{"formula": "orthorhombic CoRuSi₂Zr", "sg": "No. 22", "xc": "PET-OMat-S (machine-learned potential)", "lowest Γ-point phonon frequency excluding acoustic modes (imaginary reported as negative) [cm^-1]": 98.28}
{"formula": "rhombohedral Sb₂Se₂Te", "sg": "No. 166", "xc": "TPSSh", "computed bandgap [eV]": 0.8}
{"formula": "tetragonal Al₄RhScSn", "sg": "No. 123", "xc": "DFT-PBEsol", "computed bandgap [eV]": 0.0}
{"formula": "cubic CuF₄Ga", "sg": "No. 215", "case": "at 4 GPa", "xc": "DFT-PBEsol", "volume [Å³ per atom]": 14}
{"formula": "hexagonal ordered Hf₀.₅Zr₀.₅", "sg": "No. 187", "xc": "SevenNet-l3i5 (machine-learned potential)", "volume [Å³ per atom]": 23}
{"formula": "orthorhombic BaO₃Sr₃", "sg": "No. 44", "xc": "vdW-DF3-opt2", "remark": "doubtful: it includes the strain energy of another functional's geometry", "ΔE relative to the R3m configuration [meV per atom]": -0.892}
{"formula": "Gd2PdAl4Si2", "sg": "I4/mmm", "xc": "PET-OMat-S (machine-learned potential)", "volume [Å³ per atom]": 19}
{"formula": "tetragonal ordered In₀.₆Ga₀.₄P", "sg": "No. 119", "xc": "DFT-PBEsol", "volume [Å³ per atom]": 23}
{"formula": "hexagonal AlAu₂Zr", "sg": "No. 194", "case": "-0.8% biaxial strain in the (0001) plane", "xc": "DFT-r2SCAN", "density of states within about 0.2 eV of the Fermi energy [states/eV per atom]": 0.527, "E_strain [meV per atom]": 1.879, "average in-plane stress (tensile positive) [GPa]": -1.906}
{"formula": "tetragonal AuCaP", "sg": "No. 119", "xc": "DFT-HSE06", "remark": "without LO-TO splitting", "maximum zone-center phonon frequency (no LO-TO splitting) [cm^-1]": 380}
{"formula": "La2AgGa", "sg": "Fm-3m", "xc": "SG4", "volume [Å³ per atom]": 26}
{"formula": "rhombohedral In₃O", "sg": "No. 167", "xc": "MACE-MPA-0 (machine-learned potential)", "volume [Å³ per atom]": 22}
{"formula": "orthorhombic CoPdRhV", "sg": "No. 47", "xc": "MACE-MPA-0 (machine-learned potential)", "lowest Γ-point phonon frequency excluding acoustic modes (imaginary reported as negative) [cm^-1]": 92.73}
{"formula": "CuAgPO3", "sg": "Pc", "xc": "DFT-PBEsol", "B0 [GPa]": 34}
{"formula": "monoclinic C₃Pb₅Si₄", "sg": "No. 6", "xc": "DFT-HSE06", "remark": "doubtful: it includes the strain energy of another functional's geometry", "ΔEf [eV/atom]": 0.8}
{"formula": "monoclinic AgAu₄Pd", "sg": "No. 12", "xc": "PET-MAD-S 1.6 (machine-learned potential)", "ΔEf [eV/atom]": -0.1}
{"formula": "hexagonal SrNiO3", "sg": "P63/mmc", "case": "-1.5% uniaxial strain along [1-100]", "xc": "DFT-HSE06", "computed minimum direct band gap [eV]": 3.314, "harmonic mean of the directional hole effective masses [m₀]": 3.302, "E_strain [meV per atom]": 1.407, "σ (uniaxial, tension positive) [GPa]": -2.550}
{"formula": "CsTl2NbS4", "sg": "I-42m", "xc": "DFT-HSE06", "volume [Å³ per atom]": 32}
{"formula": "orthorhombic C₅GeSi₄Sn₂", "sg": "No. 25", "case": "at 15 GPa", "xc": "DFT-r2SCAN", "volume [Å³ per atom]": 12}
{"formula": "triclinic ordered Hf₀.₂₅Zr₀.₇₅O₂", "sg": "No. 1", "case": "+0.75% biaxial strain in the (001) plane", "xc": "MACE-MPA-0 (machine-learned potential)", "volume [Å³ per atom]": 12}
{"formula": "SC16 gallium(III) arsenide", "case": "+2% uniaxial strain along [110]", "experiment": "unstrained GaAs (cubic, F-43m): band gap = 1.35 eV", "xc": "HISS", "computed bandgap [eV]": 0.2}
{"formula": "cubic InIrLiNb", "sg": "No. 216", "xc": "PET-OMAD-S (machine-learned potential)", "volume [Å³ per atom]": 16}
{"formula": "InCuSc2O4", "sg": "P-6m2", "xc": "DFT-PBEsol", "elastic stiffness constant C44 [GPa]": 25.87, "νH": 0.328, "polycrystalline longitudinal elastic wave velocity vl [km s⁻¹]": 6.287, "shear sound speed (polycrystalline) [km s⁻¹]": 3.183, "Debye temperature from elastic wave velocities [K]": 446.9}
{"formula": "cubic CoIrScSi", "sg": "No. 216", "xc": "r²SCAN+rVV10", "volume [Å³ per atom]": 14}